DFT results

MACE-MPA-0 (machine-learned potential) predicts that MgPt₂Si₂(0 1 0) surface (C2/m, monoclinic) (6.8 Å thick film) has a surface energy γ of 1.6 J m-2.